DFT results

(1 0 0)-oriented La₂STe₂ surface (Cmc2₁, No. 36), t_film = 9.0 Å
functional: r2SCAN
electron affinity (EA): 3.09 eV

NaCuZr₂F₁₁ (P-1, No. 2), neutral Ar at an interstitial site (Arᵢ), supercell size: 30 atoms
functional: PBEsol
net μ_spin per cell: 2 μ_B
highest spin magnetic moment among all atomic sites: 0.748 μ_B

(1 1 0)-oriented ZrCuGa surface (F-43m, No. 216), t_film = 8.4 Å
functional: r2SCAN+rVV10
specific surface energy: 2.31 J/m²

ordered WSe₀.₅Te₁.₅ (P2/m, No. 10), two-dimensional crystal, 1-layer slab
functional: LDA
remark: doubtful
electron affinity (EA): 4.04 eV

ordered GaSe₀.₇₅S₀.₂₅ (P-6m2, No. 187)
functional: PET-OMat-S+D3(BJ) (machine-learned potential)
C44: 10.06 GPa
Poisson's ratio from the Hill-averaged bulk and shear moduli: 0.244

Y3Sc3In2N8 (P2/m), neutral In vacancy (site 2 of 2), 32-atom cell
functional: HSE06
calculated widest gap in the density of states around E_F: 0.905 eV
calculated energy of the lowest unoccupied state relative to the highest occupied state: 0.000 eV
net μ_spin per cell: 3 μ_B
highest spin magnetic moment among all atomic sites: 0.446 μ_B

Ti₂RuCoSi₂ (Pmn2₁, No. 31)
functional: PBEsol
density of states within about 0.4 eV of the Fermi energy: 0.703 states/eV per atom

EuHg₃, (0001) slab, thickness ≈ 8 Å
functional: PBEsol
remark: not the ground state
WF: 3.76 eV

Y₂PdCuAl₄ (Amm2, No. 38)
functional: HSE06
density of states within about 0.4 eV of the Fermi energy: 0.247 states/eV per atom

Ti₂ZnAl₃, (100) slab, thickness ≈ 8 Å, indices referred to the ordered cell, Ga substituted for the outermost Al
functional: PBEsol
mean NN distance: 2.689 Å
thickness d from the bottommost to the topmost atom: 5.792 Å
separation between a replacement atom and the closest atom in the rest of the thin film: 2.654 Å

Ce2CuPtIn (Pmc21)
functional: HSE12s
remark: doubtful: it includes the strain energy of another functional's geometry
excess enthalpy over a mechanical mixture of P4/mbm Ce₂Pt₂In and P4/mbm Ce₂Cu₂In: -34.78 meV per atom

La8Au6LiCu (Fmm2)
functional: PBEsol
calculated band-gap energy: 0.00 eV

MgCo₆SbAs₃ (P-6m2, No. 187), neutral Co vacancy (VCo) (4-fold site), supercell size: 33 atoms
functional: r2SCAN
average displacement of first-nearest-neighbor atoms away from the defect site: -0.082 Å
largest displacement of a host atom: 0.145 Å

TlCuZrSe3 (Cmcm), (110) surface, 7.4 Å film
functional: r2SCAN+rVV10+SOC
remark: doubtful: it includes the strain energy of another functional's geometry
specific surface energy: 0.57 J/m²

Sc2ZnO4 (Fd-3m), S substituting for O, 3.12% S
functional: DSH
calculated widest gap in the density of states around E_F: 5.173 eV
calculated energy of the lowest unoccupied state relative to the highest occupied state: 5.173 eV

NbW3Se8 (Imm2), Sb substituting for W (site 1 of 2), 1 in 6
functional: MACE-MPA-0 (machine-learned potential)
remark: doubtful: it includes the strain energy of another functional's geometry
energy of substitution: 2.93 eV

(10-10)-oriented Zr₃IrGa₅ surface (P-62m, No. 189), t_film = 17.2 Å
functional: HSE06
WF: 3.59 eV

YbHg₂, (11-20) slab, thickness ≈ 10 Å
functional: r2SCAN
remark: doubtful
density of states within about 0.2 eV of the Fermi energy: 0.710 states/eV per atom

ordered Ba₀.₇₅Ca₀.₂₅Te (Cmmm, No. 65), neutral O at an interstitial site (Oᵢ), supercell size: 32 atoms, reference: pure elements
functional: SevenNet-l3i5 (machine-learned potential)
E_f: -1.52 eV

CdSn₅O₆ (Pm, No. 6), two-dimensional crystal, 1-layer slab
functional: rev-vdW-DF2
ΔE_f: -1.25 eV atom⁻¹

NiCu₇Zn₄ (P-1, No. 2), neutral Cu vacancy (VCu) (next to 6 Cu and 6 Zn), supercell size: 24 atoms, reference: pure elements
functional: PET-OMat-S (machine-learned potential)
E_f: 0.73 eV

Ni₆MnFe₅ (Cm, No. 8)
functional: SevenNet-0 (machine-learned potential)
cell volume per atom: 11.1 Å³/atom

In3Sn (P4/mmm), neutral B interstitial, 32-atom cell
functional: TASK
density of states within about 0.4 eV of the Fermi energy: 0.411 states/eV per atom

ordered Zr₃Al₀.₅Ga₀.₅Se (Amm2, No. 38)
functional: r2SCAN
density of states within about 0.4 eV of the Fermi energy: 0.583 states/eV per atom
G_H: 52.62 GPa
Young's modulus E in the Hill approximation: 136.5 GPa
excess enthalpy over a mechanical mixture of Cmcm Zr₃AlSe and Cmcm Zr₃GaSe: 0.800 meV per atom
Poisson's ratio from the Hill-averaged bulk and shear moduli: 0.297
longitudinal sound speed in the polycrystalline material: 5.405 km/s